* KScNb$_2$O$_6$ [I$\bar{4}$2m, No. 121]: rSCAN density of states within about 0.2 eV of the Fermi energy 0.585 states/eV per atom
* Ta$_2$NbCrN$_4$ [P3m1, No. 156], under biaxial strain of +3.6% in the (0001) plane: AM05 (remark: doubtful) density of states within about 0.2 eV of the Fermi energy 0.471 states/eV per atom, ΔE vs. the undeformed cell 27.68 meV atom⁻¹, mean in-plane stress σ$_∥$ (positive = tensile) 8.600 GPa
* MnFeAlAs [P2$_1$, No. 4], -1% uniaxial strain parallel to [100]: PBEsol density of states within about 0.2 eV of the Fermi energy 0.599 states/eV per atom, electron spin polarization in an energy window around E$_F$ -58.43 %, largest local magnetic moment (spin contribution) 1.926 Bohr magnetons, ΔE vs. the undeformed cell 0.925 meV atom⁻¹, axial stress under uniaxial loading (tensile positive) -2.394 GPa
* Ru$_2$NiSi$_6$ [Immm, No. 71]: PBEsol density of states within about 0.2 eV of the Fermi energy 0.352 states/eV per atom
* Co$_3$Pt$_2$Ni$_3$ [Pm, No. 6]: PBEsol density of states within about 0.2 eV of the Fermi energy 1.137 states/eV per atom, electron spin polarization in an energy window around E$_F$ -70.66 %, largest local magnetic moment (spin contribution) 1.794 Bohr magnetons
* Ti2CN [Pmm2], +0.8% uniaxial strain along [010]: PBEsol density of states within about 0.2 eV of the Fermi energy 0.752 states/eV per atom, mean Fermi velocity ⟨v$_F$⟩ 2.290 10⁵ m/s, ΔE vs. the undeformed cell 0.857 meV atom⁻¹, axial stress under uniaxial loading (tensile positive) 3.185 GPa
* TiBiRu$_2$O$_6$ [R3, No. 146]: PBE density of states within about 0.2 eV of the Fermi energy 0.704 states/eV per atom
* Ta$_3$Nb$_3$Pb$_2$ [R32, No. 155]: PBE density of states within about 0.2 eV of the Fermi energy 1.127 states/eV per atom